First-principles data

formula & symmetry & case & method & remark & result & measured \\
\hline
Pt$_{2}$Ge$_{3}$ & P-3m1, no. 164 & - & DFT (PBEsol) & - & density of states within about 0.2 eV of the Fermi level 0.468 states/eV per atom & - \\
PdAgCuO4 & Imma & - & DFT (PBEsol) & - & volume 11.8 Å³/atom & - \\
ScCa$_{2}$SbO$_{6}$ & P4/mmm, no. 123 & - & MS2 & doubtful: it includes the strain energy of another functional's geometry & formation energy -2.72 eV/atom & - \\
SnBa$_{2}$Te$_{3}$ & C2/c, no. 15 & +0.75% biaxial strain in the (001) plane & r2SCAN meta-GGA & - & energy relative to the unstrained cell 0.733 meV/atom; mean in-plane stress, positive in tension 0.432 GPa & - \\
Si$_{4}$CGe$_{3}$ & P3m1, no. 156 & - & DFT-LDA & - & density of states within about 0.2 eV of the Fermi level 0.117 states/eV per atom & - \\
Mg$_{6}$Si$_{2}$NF & Fm-3m, no. 225 & -0.8% biaxial strain in the (111) plane & HSE06 hybrid DFT & - & energy relative to the unstrained cell 1.029 meV/atom; mean in-plane stress, positive in tension -1.348 GPa & - \\
CuPdTi2 & Pm & - & MACE-MPA-0 (machine-learned potential) & without LO-TO splitting & highest zone-center phonon 232 cm-1 & - \\
magnesium bromide & I-42d, no. 122 & - & HSE06 hybrid DFT & - & calculated band gap 5.52 eV & MgBr2 (P-3m1): band gap 8.2 eV \\
Bi$_{2}$Ca$_{4}$O & I4/mmm, no. 139 & +4.5% biaxial strain in the (100) plane & SOGGA11-X & - & calculated smallest direct gap 2.535 eV & - \\
PtNb & P4/nmm, no. 129 & - & r2SCAN meta-GGA & - & density of states within about 0.2 eV of the Fermi level 0.581 states/eV per atom; mean Fermi velocity 4.852 10⁵ m/s; shear modulus (Hill average) 71.51 GPa; Young's modulus (Hill average) 194.1 GPa; elastic constant C11 280.1 GPa; elastic constant C12 240.8 GPa & - \\
titanium phosphide & Fm-3m, no. 225 & on the lattice of ScP & DFT (PBEsol) & - & elastic constant C44 48.95 GPa; Poisson's ratio (Hill average) 0.162; longitudinal speed of sound in a polycrystal 6.085 km/s; transverse speed of sound in a polycrystal 3.863 km/s; elastic Debye temperature 481.6 K & - \\
BiInRb$_{2}$I$_{6}$ & Fm-3m, no. 225 & - & r2SCAN meta-GGA & - & onset of strong absorption (10 per μm) 1.323 eV; reflectance at 589 nm 36.41 %; refractive index at 589 nm 2.427; extinction coefficient at 589 nm 1.877; refractive index at 193 nm 2.303; extinction coefficient at 193 nm 0.695 & - \\